Formula	Symmetry	System	Theory	Remark	Computed min. direct gap [eV]
ordered SrS0.5Te0.5	R3m	-	r²SCAN+D3(BJ)	-	2.615
Ba3GeSn2O9	P-3m1	cell parameters taken from Ba3PbSn2O9	HSE03	doubtful	0.869